First-principles data

| formula | space group | functional | result |
|---|---|---|---|
| SrScAl4 | F-43m | r²SCAN | nearest neighbours (Al–Al) 2.78 Å; nearest neighbours (Sc–Al) 3.28 Å; nearest neighbours (Sr–Al) 3.28 Å |
| K3Ce2NpSe6 | C2/m, No. 12 | r2SCAN+rVV10 | nearest neighbours (Np–Se) 2.96 Å; nearest neighbours (Ce–Se) 2.99 Å; nearest neighbours (K–Se) 3.30 Å |
| Rb3K4O4 | Amm2 | r²SCAN | nearest neighbours (K–O) 2.61 Å; nearest neighbours (Rb–O) 2.71 Å |
| Ti4Rh7Si6 | Im-3m, No. 229 | r²SCAN | nearest neighbours (Rh–Si) 2.43 Å; nearest neighbours (Ti–Rh) 2.77 Å |
| C11H21O2P | P-1 | r2SCAN+rVV10 | nearest neighbours (H–O) 1.00 Å; nearest neighbours (C–H) 1.09 Å; nearest neighbours (C–O) 1.33 Å; nearest neighbours (C–C) 1.37 Å; nearest neighbours (H–P) 1.42 Å; nearest neighbours (P–O) 1.50 Å |
| La2Rh4Sb3As | P-4m2 | r²SCAN | nearest neighbours (Rh–As) 2.54 Å; nearest neighbours (Rh–Sb) 2.54 Å; nearest neighbours (La–Sb) 3.37 Å |
| TaNb2Al2 | P4/mbm | r²SCAN | nearest neighbours (Al–Al) 2.48 Å; nearest neighbours (Nb–Al) 2.63 Å; nearest neighbours (Ta–Al) 2.76 Å |
| PbBeSiO4 | Cm | r²SCAN | nearest neighbours (Be–O) 1.61 Å; nearest neighbours (Si–O) 1.62 Å; nearest neighbours (Pb–O) 2.34 Å |
| Cu3Au4Al2 | C2/m, No. 12 | r²SCAN | nearest neighbours (Au–Al) 2.58 Å; nearest neighbours (Cu–Au) 2.67 Å; nearest neighbours (Cu–Al) 2.69 Å |
| Ca2RhPuO6 | P21/c, No. 14 | r2SCAN+U | nearest neighbours (Rh–O) 2.04 Å; nearest neighbours (Pu–O) 2.13 Å; nearest neighbours (Ca–O) 2.35 Å |
| rhombohedral Mn5Al8 | - | r²SCAN | nearest neighbours (Mn–Mn) 2.52 Å; nearest neighbours (Mn–Al) 2.54 Å |
| ZrNi4Ir | F-43m, No. 216 | r²SCAN | nearest neighbours (Ni–Ni) 2.34 Å; nearest neighbours (Ni–Ir) 2.78 Å; nearest neighbours (Zr–Ni) 2.78 Å |
| BaLaMnTe4 | P21/m, No. 11 | r2SCAN+rVV10 | nearest neighbours (Mn–Te) 2.63 Å; nearest neighbours (La–Te) 3.27 Å; nearest neighbours (Ba–Te) 3.45 Å |
| TaNb3Mo | Cm, No. 8 | r²SCAN | nearest neighbours (Nb–Mo) 2.76 Å; nearest neighbours (Ta–Mo) 2.77 Å; nearest neighbours (Nb–Nb) 2.79 Å |
| NbZn15 | P-6m2, No. 187 | r²SCAN | nearest neighbours (Zn–Zn) 2.66 Å; nearest neighbours (Nb–Zn) 2.73 Å |
| Ti12GaAl3 | Pmmm, No. 47 | r²SCAN | nearest neighbours (Ti–Ti) 2.52 Å; nearest neighbours (Ti–Ga) 2.82 Å; nearest neighbours (Ti–Al) 2.85 Å |